First-principles data

* gas-phase reaction CF3CHCHC(CF3)O → CF2CCHC(CF3)O + HF: transition-state theory on CCSD(T)//PBE0-D3(BJ) with Lindemann falloff (remark: the same calculation in ωB97M-V missed its lab check on main-group rates) log10 of the rate constant in s⁻¹ (300 °C, in 100 Pa of N2) -16.6
* the reaction CH3C(CH2)(CH3)N* → CH3C(CH2)CH3* + N* on Mo(110): rev-vdW-DF2 (remark: this method missed its lab check) activation barrier from the adsorbed reactant 0.66 eV
* Ga2NiLa (space group Cmmm, #65), r2SCAN structure, axes a < c < b: r²SCAN+SOC + Boltzmann transport with a constant mean free path (remark: the same calculation in r2SCAN missed its lab check; so anisotropic that a polycrystal's value can lie far from the mean) ordinary weak-field Hall coefficient at 295 K (negative if electron-like) (field along a) -0.606 ×10⁻¹⁰ m³/C, ordinary weak-field Hall coefficient at 295 K (negative if electron-like) (field along b) -0.054 ×10⁻¹⁰ m³/C, ordinary weak-field Hall coefficient at 295 K (negative if electron-like) (field along c) 3.29 ×10⁻¹⁰ m³/C, ordinary weak-field Hall coefficient at 295 K (negative if electron-like) (averaged over directions) 0.875 ×10⁻¹⁰ m³/C
* zinc-blende SiGe (space group F-43m), P on Si's site next to interstitial F, an ordered alloy, in its lowest form at each charge: DD-r²SCAN (remark: not checked against measurements) lowest principal value of the elastic dipole (positive if it expands the crystal) (charge 0) 0.7 eV, middle principal value of the elastic dipole (positive if it expands the crystal) (charge 0) 3.3 eV, highest principal value of the elastic dipole (positive if it expands the crystal) (charge 0) 3.9 eV
* the reaction CH3C(O)CHC(CH2)O* + O* → CH2C(O)CHC(CH2)O* + OH* on Pt(111): r²SCAN+rVV10//rev-vdW-DF2 (remark: not checked against measurements) reaction energy (each species adsorbed separately) -0.12 eV
* clean a-InGaZnO4 slab, C atom (bonded to H and 2 C, and to Ga of the surface) of intact adsorbed MgCp2, coverage 0.86 per nm²: HSE06 ΔSCF on r²SCAN+rVV10 geometries (remark: its lab check passed, but had no case like this; one small patch, and a learned potential made the glass; partly dissociated, with a bond stretched by over 18%; at best metastable, as a reacted form is lower) core-level C 1s binding energy (from the vacuum level of the adsorbate-free surface, calibrated to one measured line) 289.45 eV
* wurtzite-structure AlN containing 12.5 at.% beryllium and 12.5 at.% zirconium relative to total cations, stress-free, one quasi-random Al36Be6Zr6N48 cell, single domain: PBEsol (remark: the same calculation in r2SCAN+rVV10 missed its lab check; linear only in small strains; functionals disagree widely) piezoelectric constant d33 14.4 pm/V, piezoelectric constant d33,f of a clamped film (along c) 9.16 pm/V
* IrO3 adsorbed on the Ir(211) surface: rev-vdW-DF2 (remark: this method missed its lab check on binding energies) harmonic free energy of adsorption at 10 Pa (200 °C) -3.09 eV, harmonic free energy of adsorption at 10 Pa (300 °C) -2.81 eV, harmonic free energy of adsorption at 10 Pa (400 °C) -2.52 eV